Computed values

Crystal	Symmetry	Theory	Remark	Pugh ratio (K/G)	Longitudinal wave velocity [km/s]	Shear wave velocity [km/s]	Mean sound velocity vm [km/s]	Debye characteristic temperature [K]	κ_min [W/(m·K)]
orthorhombic TiLaAsO2	Cmcm, No. 63	r2SCAN	metallic, and in good metals electrons carry most of the heat	1.82	6.11	3.44	3.83	453	1.1
rhombohedral Al7Cu2Sc3	R-3m, No. 166	r2SCAN	metallic, and in good metals electrons carry most of the heat	1.35	7.39	4.52	4.99	580	1.4
cubic ZrBa6S8	Fm-3m, No. 225	r2SCAN+rVV10	-	1.75	4.47	2.55	2.83	264	0.52
triclinic C16H30Al2N2O2	P-1, No. 2	r2SCAN+rVV10	-	1.93	3.96	2.19	2.44	357	1.1
monoclinic CuNiLa2	P2_1/m, No. 11	r2SCAN	metallic, and in good metals electrons carry most of the heat	4.75	2.91	1.18	1.34	138	0.35
orthorhombic Sr5As2OSe	Cmc2_1, No. 36	r2SCAN+rVV10	-	1.88	3.96	2.21	2.46	240	0.50
tetragonal ZnPd4Ca2Si3	P-4m2, No. 115	r2SCAN	metallic, and in good metals electrons carry most of the heat	3.91	4.93	2.15	2.43	278	0.76
rhombohedral Pd8NiCa3	R-3m, No. 166	r2SCAN	metallic, and in good metals electrons carry most of the heat	2.44	4.69	2.42	2.71	308	0.78